Computed values

With HISS+SOC, we obtain for SAt in P-1 (lattice parameters set to SeAt values) a computed band gap of 1.73 eV.

With DFT-HSE06, we obtain for ordered InAl<sub>0.5</sub>Ga<sub>0.5</sub>BN<sub>3</sub> in P1 a computed band gap of 2.77 eV.